Q: What does r²SCAN give for Ti₃FeS₆ [R3̄, No. 148]?
A: The Fermi-level density of states is 0.35 per eV per atom.

Task: estimate the r2SCAN+rVV10 shifted to the HSE06 gap result for RbSn2Br5 [I4/mcm].
Answer: refractive index for 589 nm light polarised normal to the c axis 2.38 and real part of the refractive index for E ∥ c at 589 nm 2.26

Q: What does r²SCAN give for In₃La₅Ca [P6̄2m, No. 189]?
A: The magnetic moment is 0.22 μB per atom.

Task: estimate the r²SCAN result for InZnTiZr [P4mm, No. 99].
Answer: ε1 at 633 nm 0.62 and imaginary permittivity ε″ at 633 nm 17

Q: What does r2SCAN+SOC give for C₁₀H₈CdN₂O₄S [P4̄2₁m, No. 113]?
A: The magnitude of the valence-band spin splitting is 0.00 meV and the spin splitting ΔCB is 0.00 meV.

Task: estimate the r²SCAN result for Rh₂InLi₃O₆ [C2/m, No. 12].
Answer: indium 5s occupation number per atom 0.6, centroid of the occupied In 5s PDOS (E_VBM = 0) -5.70 eV, indium 5p occupation number per atom 0.7, centroid of the occupied In 5p PDOS (E_VBM = 0) -5.11 eV, rhodium 4d occupation number per atom 7.4 and centroid of the occupied Rh 4d PDOS (E_VBM = 0) -2.10 eV

Task: estimate the r²SCAN result for Ga₃RuLa₆ [P2₁/c, No. 14].
Answer: N_5d(EF) of La in states/(eV·La atom) 0.64, N_4f(EF) of La in states/(eV·La atom) 0.10, N_4d(EF) of Ru in states/(eV·Ru atom) 0.32, N_4s(EF) of Ga in states/(eV·Ga atom) 0.018 and N_4p(EF) of Ga in states/(eV·Ga atom) 0.63

Q: What does r²SCAN give for Hf3Zr3AuSb2 [P-62m]?
A: The hafnium 5d occupation number per atom is 3.1, the occupied Hf 5d band center relative to the Fermi level is -1.93 eV, the zirconium 4d occupation number per atom is 3.2, the occupied Zr 4d band center relative to the Fermi level is -1.70 eV, the gold 5d occupation number per atom is 9.3 and the occupied Au 5d band center relative to the Fermi level is -6.01 eV.